Relaxed structures from a DFT study of ZnTe (F-43m); in shear on (111) along [-1-12]

They can include metastable forms, forms that only their symmetry keeps from distorting, and reference structures, such as a clean host or a free molecule. Many lattices were held, and may come from another functional.

The crystal (ZnTe), relaxed in r2SCAN with its shear strain held at 1.4% and its other strains free:
{"group": "Cm", "cell": {"a": 7.505, "b": 4.316, "c": 4.299, "beta": 124.78}, "sites": [["Te", "2a", 0.2503, 0, 0.75], ["Zn", "2a", 0.4997, 0.5, 0]]}

The crystal (ZnTe), relaxed in r2SCAN with its shear strain held at 3.5% and its other strains free:
{"group": "Cm", "cell": {"a": 7.527, "b": 4.303, "c": 4.261, "beta": 124.04}, "sites": [["Te", "2a", 0.2508, 0, 0.75], ["Zn", "2a", 0.4992, 0.5, 0]]}

The crystal (ZnTe), relaxed in r2SCAN with its shear strain held at 7% and its other strains free:
{"group": "Cm", "cell": {"a": 7.549, "b": 4.283, "c": 4.2, "beta": 122.7}, "sites": [["Te", "2a", 0.2516, 0, 0.7493], ["Zn", "2a", 0.4984, 0.5, 0.0007]]}

The crystal (ZnTe), relaxed in r2SCAN with its shear strain held at 10.5% and its other strains free:
{"group": "Cm", "cell": {"a": 7.563, "b": 4.266, "c": 4.142, "beta": 121.27}, "sites": [["Te", "2a", 0.2524, 0, 0.7483], ["Zn", "2a", 0.4976, 0.5, 0.0017]]}

The crystal (ZnTe), relaxed in r2SCAN with its shear strain held at 14% and its other strains free:
{"group": "Cm", "cell": {"a": 7.565, "b": 4.251, "c": 4.088, "beta": 119.73}, "sites": [["Te", "2a", 0.2533, 0, 0.7469], ["Zn", "2a", 0.4967, 0.5, 0.0031]]}

The crystal (ZnTe), relaxed in r2SCAN with its shear strain held at 17.5% and its other strains free:
{"group": "Cm", "cell": {"a": 7.552, "b": 4.237, "c": 4.039, "beta": 118.05}, "sites": [["Te", "2a", 0.2542, 0, 0.7451], ["Zn", "2a", 0.4958, 0.5, 0.0049]]}

The crystal (ZnTe), relaxed in r2SCAN with its shear strain held at 21% and its other strains free:
{"group": "Cm", "cell": {"a": 7.532, "b": 4.226, "c": 3.995, "beta": 116.28}, "sites": [["Te", "2a", 0.2553, 0, 0.7431], ["Zn", "2a", 0.4947, 0.5, 0.0069]]}

The crystal (ZnTe), relaxed in r2SCAN with its shear strain held at 24.5% and its other strains free:
{"group": "Cm", "cell": {"a": 7.496, "b": 4.218, "c": 3.959, "beta": 114.37}, "sites": [["Te", "2a", 0.2568, 0, 0.7412], ["Zn", "2a", 0.4932, 0.5, 0.0088]]}

The crystal (ZnTe), relaxed in r2SCAN with its shear strain held at 28% and its other strains free:
{"group": "Cm", "cell": {"a": 7.453, "b": 4.212, "c": 3.931, "beta": 112.36}, "sites": [["Te", "2a", 0.2586, 0, 0.7395], ["Zn", "2a", 0.4914, 0.5, 0.0105]]}

The crystal (ZnTe), relaxed in r2SCAN with its shear strain held at 35% and its other strains free:
{"group": "Cm", "cell": {"a": 7.399, "b": 4.221, "c": 3.932, "beta": 108.23}, "sites": [["Te", "2a", 0.2656, 0, 0.7479], ["Zn", "2a", 0.4844, 0.5, 0.0021]]}

The crystal (ZnTe), relaxed in r2SCAN with its shear strain held at 33.25% and its other strains free:
{"group": "Cm", "cell": {"a": 7.403, "b": 4.214, "c": 3.915, "beta": 109.29}, "sites": [["Te", "2a", 0.263, 0, 0.7424], ["Zn", "2a", 0.487, 0.5, 0.0076]]}

The crystal (ZnTe), relaxed in r2SCAN with its shear strain held at 31.5% and its other strains free:
{"group": "Cm", "cell": {"a": 7.421, "b": 4.211, "c": 3.916, "beta": 110.35}, "sites": [["Te", "2a", 0.2613, 0, 0.7409], ["Zn", "2a", 0.4887, 0.5, 0.0091]]}

The crystal (ZnTe), relaxed in PBEsol with its shear strain held at 1.4% and its other strains free:
{"group": "Cm", "cell": {"a": 7.447, "b": 4.283, "c": 4.266, "beta": 124.78}, "sites": [["Te", "2a", 0.2503, 0, 0.75], ["Zn", "2a", 0.4997, 0.5, 0]]}

The crystal (ZnTe), relaxed in PBEsol with its shear strain held at 3.5% and its other strains free:
{"group": "Cm", "cell": {"a": 7.469, "b": 4.27, "c": 4.228, "beta": 124.04}, "sites": [["Te", "2a", 0.2508, 0, 0.75], ["Zn", "2a", 0.4992, 0.5, 0]]}

The crystal (ZnTe), relaxed in PBEsol with its shear strain held at 7% and its other strains free:
{"group": "Cm", "cell": {"a": 7.491, "b": 4.251, "c": 4.168, "beta": 122.7}, "sites": [["Te", "2a", 0.2516, 0, 0.7492], ["Zn", "2a", 0.4984, 0.5, 0.0008]]}

The crystal (ZnTe), relaxed in PBEsol with its shear strain held at 10.5% and its other strains free:
{"group": "Cm", "cell": {"a": 7.504, "b": 4.233, "c": 4.11, "beta": 121.28}, "sites": [["Te", "2a", 0.2525, 0, 0.7482], ["Zn", "2a", 0.4975, 0.5, 0.0018]]}

The crystal (ZnTe), relaxed in PBEsol with its shear strain held at 14% and its other strains free:
{"group": "Cm", "cell": {"a": 7.505, "b": 4.217, "c": 4.055, "beta": 119.73}, "sites": [["Te", "2a", 0.2534, 0, 0.7466], ["Zn", "2a", 0.4966, 0.5, 0.0034]]}

The crystal (ZnTe), relaxed in PBEsol with its shear strain held at 17.5% and its other strains free:
{"group": "Cm", "cell": {"a": 7.493, "b": 4.206, "c": 4.005, "beta": 118.07}, "sites": [["Te", "2a", 0.2545, 0, 0.7447], ["Zn", "2a", 0.4955, 0.5, 0.0053]]}

The crystal (ZnTe), relaxed in PBEsol with its shear strain held at 21% and its other strains free:
{"group": "Cm", "cell": {"a": 7.469, "b": 4.195, "c": 3.96, "beta": 116.29}, "sites": [["Te", "2a", 0.2557, 0, 0.7425], ["Zn", "2a", 0.4943, 0.5, 0.0075]]}

The crystal (ZnTe), relaxed in PBEsol with its shear strain held at 24.5% and its other strains free:
{"group": "Cm", "cell": {"a": 7.433, "b": 4.187, "c": 3.921, "beta": 114.39}, "sites": [["Te", "2a", 0.257, 0, 0.74], ["Zn", "2a", 0.493, 0.5, 0.0101]]}

The crystal (ZnTe), relaxed in PBEsol with its shear strain held at 28% and its other strains free:
{"group": "Cm", "cell": {"a": 7.393, "b": 4.182, "c": 3.886, "beta": 112.44}, "sites": [["Te", "2a", 0.2589, 0, 0.7379], ["Zn", "2a", 0.4911, 0.5, 0.0121]]}

The crystal (ZnTe), relaxed in PBEsol with its shear strain held at 31.5% and its other strains free:
{"group": "Cm", "cell": {"a": 7.353, "b": 4.18, "c": 3.858, "beta": 110.44}, "sites": [["Te", "2a", 0.2611, 0, 0.7365], ["Zn", "2a", 0.4889, 0.5, 0.0135]]}

The crystal (ZnTe), relaxed in PBEsol with its shear strain held at 38.5% and its other strains free:
{"group": "Cm", "cell": {"a": 7.298, "b": 4.183, "c": 3.83, "beta": 106.44}, "sites": [["Te", "2a", 0.2672, 0, 0.7394], ["Zn", "2a", 0.4828, 0.5, 0.0106]]}

The crystal (ZnTe), relaxed in PBEsol with its shear strain held at 36.75% and its other strains free:
{"group": "Cm", "cell": {"a": 7.305, "b": 4.18, "c": 3.832, "beta": 107.42}, "sites": [["Te", "2a", 0.2654, 0, 0.7373], ["Zn", "2a", 0.4846, 0.5, 0.0127]]}

The crystal (ZnTe), relaxed in PBEsol with its shear strain held at 35% and its other strains free:
{"group": "Cm", "cell": {"a": 7.318, "b": 4.179, "c": 3.839, "beta": 108.42}, "sites": [["Te", "2a", 0.2638, 0, 0.7365], ["Zn", "2a", 0.4862, 0.5, 0.0135]]}

The crystal (ZnTe), relaxed in RPBE with its shear strain held at 1.4% and its other strains free:
{"group": "Cm", "cell": {"a": 7.687, "b": 4.423, "c": 4.404, "beta": 124.77}, "sites": [["Te", "2a", 0.2504, 0, 0.75], ["Zn", "2a", 0.4996, 0.5, 0]]}

The crystal (ZnTe), relaxed in RPBE with its shear strain held at 3.5% and its other strains free:
{"group": "Cm", "cell": {"a": 7.709, "b": 4.409, "c": 4.365, "beta": 124.03}, "sites": [["Te", "2a", 0.2507, 0, 0.7499], ["Zn", "2a", 0.4993, 0.5, 0.0001]]}

The crystal (ZnTe), relaxed in RPBE with its shear strain held at 7% and its other strains free:
{"group": "Cm", "cell": {"a": 7.73, "b": 4.391, "c": 4.303, "beta": 122.68}, "sites": [["Te", "2a", 0.2514, 0, 0.7494], ["Zn", "2a", 0.4986, 0.5, 0.0006]]}

The crystal (ZnTe), relaxed in RPBE with its shear strain held at 10.5% and its other strains free:
{"group": "Cm", "cell": {"a": 7.742, "b": 4.374, "c": 4.243, "beta": 121.25}, "sites": [["Te", "2a", 0.2522, 0, 0.7485], ["Zn", "2a", 0.4978, 0.5, 0.0015]]}

The crystal (ZnTe), relaxed in RPBE with its shear strain held at 14% and its other strains free:
{"group": "Cm", "cell": {"a": 7.742, "b": 4.359, "c": 4.188, "beta": 119.69}, "sites": [["Te", "2a", 0.253, 0, 0.7473], ["Zn", "2a", 0.497, 0.5, 0.0027]]}

The crystal (ZnTe), relaxed in RPBE with its shear strain held at 17.5% and its other strains free:
{"group": "Cm", "cell": {"a": 7.732, "b": 4.347, "c": 4.138, "beta": 118.03}, "sites": [["Te", "2a", 0.2541, 0, 0.746], ["Zn", "2a", 0.4959, 0.5, 0.004]]}

The crystal (ZnTe), relaxed in RPBE with its shear strain held at 21% and its other strains free:
{"group": "Cm", "cell": {"a": 7.707, "b": 4.337, "c": 4.096, "beta": 116.22}, "sites": [["Te", "2a", 0.2553, 0, 0.7448], ["Zn", "2a", 0.4947, 0.5, 0.0052]]}

The crystal (ZnTe), relaxed in RPBE with its shear strain held at 24.5% and its other strains free:
{"group": "Cm", "cell": {"a": 7.676, "b": 4.331, "c": 4.06, "beta": 114.33}, "sites": [["Te", "2a", 0.2571, 0, 0.744], ["Zn", "2a", 0.4929, 0.5, 0.006]]}

The crystal (ZnTe), relaxed in RPBE with its shear strain held at 31.5% and its other strains free:
{"group": "Cm", "cell": {"a": 7.614, "b": 4.333, "c": 4.055, "beta": 110.17}, "sites": [["Te", "2a", 0.2638, 0, 0.7518], ["Zn", "2a", 0.4862, 0.5, 0.9982]]}

The crystal (ZnTe), relaxed in RPBE with its shear strain held at 30.63% and its other strains free:
{"group": "Cm", "cell": {"a": 7.616, "b": 4.33, "c": 4.042, "beta": 110.73}, "sites": [["Te", "2a", 0.2623, 0, 0.7484], ["Zn", "2a", 0.4877, 0.5, 0.0016]]}

The crystal (ZnTe), relaxed in RPBE with its shear strain held at 29.75% and its other strains free:
{"group": "Cm", "cell": {"a": 7.625, "b": 4.329, "c": 4.04, "beta": 111.26}, "sites": [["Te", "2a", 0.2613, 0, 0.7471], ["Zn", "2a", 0.4887, 0.5, 0.0029]]}

The crystal (ZnTe), relaxed in RPBE with its shear strain held at 28% and its other strains free:
{"group": "Cm", "cell": {"a": 7.642, "b": 4.327, "c": 4.038, "beta": 112.33}, "sites": [["Te", "2a", 0.2594, 0, 0.7446], ["Zn", "2a", 0.4906, 0.5, 0.0054]]}
